Computed values

Crystal & Symmetry & Functional & Remark & Formation enthalpy [eV atom⁻¹] \\
\hline
BiFeO$_{6}$SrZr & R3 & r2SCAN & not the ground state & -2.49 \\
VCrPt6 & P-6m2 & LDA & doubtful: it includes the strain energy of another functional's geometry & -0.27 \\
Ti2WSi3C6 & P3m1 & SCAN & doubtful: it includes the strain energy of another functional's geometry & -0.07 \\
Pb4N2HBr & R-3m & PBEsol & - & 0.21 \\
VCu2Ge & I4/mmm & RPA@PBEsol & doubtful: it includes the strain energy of another functional's geometry & 0.04 \\
V2MnAl & P42/mmc & PBEsol & - & -0.22 \\
Bi$_{2}$PbS$_{4}$ & Cmcm & LDA & doubtful: it includes the strain energy of another functional's geometry & -0.48 \\
BiPd$_{6}$Sc & P4/mmm & BEEF-vdW & - & -0.54 \\
O$_{8}$TiZr$_{3}$ & P$\bar{4}$m2 & LDA & doubtful: it includes the strain energy of another functional's geometry & -3.69 \\
B$_{6}$Hf$_{2}$Mg & P6/mmm & PET-MAD-S 1.6 (machine-learned potential) & - & -0.78 \\
Ni$_{2}$Np & R$\bar{3}$m & PET-OMat-S (machine-learned potential) & doubtful: it relaxed to a cell whose proportions differ from the given one's by over 8% & -0.15 \\
As$_{2}$GaIn$_{5}$Sb$_{4}$ & Cm & PET-OMat-S (machine-learned potential) & - & -0.14 \\
MgCu2SiSe4 & I-42m & OFR2 & - & -0.56 \\
Ti3Co2Cu2Al & Pmm2 & SCAN+rVV10 & doubtful: it includes the strain energy of another functional's geometry & -0.22 \\
LuGeNO2 & Imma & LDA & doubtful: it includes the strain energy of another functional's geometry & -2.08 \\
C12H16Cl2AuN4O8 & P-1 & HSE06+D3(BJ) & - & -0.09 \\
Ni$_{2}$Rh$_{4}$TaW & C2 & HSE06 & doubtful: it includes the strain energy of another functional's geometry & -0.41 \\
FeRu$_{5}$Sn$_{6}$ & C2/m & AM05 & doubtful: it includes the strain energy of another functional's geometry & -0.03 \\
S$_{6}$Se$_{2}$Sn$_{3}$W & Pm & rev-vdW-DF2 & - & -0.46 \\
Ge$_{13}$SiSn$_{2}$ & P3m1 & PBEsol & - & 0.05 \\
Cr$_{6}$GaPd & Pm$\bar{3}$ & PBEsol & - & 0.05 \\
As$_{3}$Ga$_{2}$In$_{4}$N$_{3}$ & P3m1 & PBEsol & - & 0.08 \\
PdS$_{2}$Se$_{2}$W & C2/m & PET-OMat-S (machine-learned potential) & doubtful: it includes the strain energy of another functional's geometry & -0.25 \\
BaZrSn2O6 & P4mm & HSE06 & doubtful: it includes the strain energy of another functional's geometry & -2.37 \\